CrCu3 (space group Pm-3m) by PBEsol+SOC (remark: not the ground state; doubtful) -> density of states N(E) averaged over approximately EF ± 0.4 eV 0.605 states/eV per atom, max. atomic spin moment ms 3.329 Bohr magnetons, magnitude of the largest atomic orbital magnetic moment 0.015 Bohr magnetons
TiGaRuIr (space group R-3m, #166), m/n superlattice, m = 4, n = 4 by HSE06 -> density of states N(E) averaged over approximately EF ± 0.4 eV 0.189 states/eV per atom
HfSb2 (space group P4/nmm) by vdW-DF -> density of states N(E) averaged over approximately EF ± 0.4 eV 0.376 states/eV per atom
Nb6TlIn (space group Pm-3), 1 + 1 superlattice by LAK -> density of states N(E) averaged over approximately EF ± 0.4 eV 1.281 states/eV per atom
Fe2RuRhPt2 (space group P4mm, #99), m/n superlattice, m = 2, n = 2 by PBEsol -> density of states N(E) averaged over approximately EF ± 0.4 eV 1.185 states/eV per atom, spin polarisation near the Fermi level 8.29 %, max. atomic spin moment ms 2.642 Bohr magnetons, magnetocrystalline anisotropy K per atom (K > 0 for an easy axis) 0.193 meV atom⁻¹, magnetocrystalline anisotropy energy density (positive for an easy axis) 2.341 MJ/m³, orbital magnetic moment of the most magnetic element 0.053 Bohr magnetons
Th2CuAgP2O2 (space group P-4m2) by OFR2 -> density of states N(E) averaged over approximately EF ± 0.4 eV 0.038 states/eV per atom
MoNi3Cu2Pd2 (space group Pmm2, #25), m/n superlattice, m = 1, n = 1 by r2SCAN -> density of states N(E) averaged over approximately EF ± 0.4 eV 0.995 states/eV per atom
LaNiCu2 (space group R3m, #160) by HSE06 -> density of states N(E) averaged over approximately EF ± 0.4 eV 0.423 states/eV per atom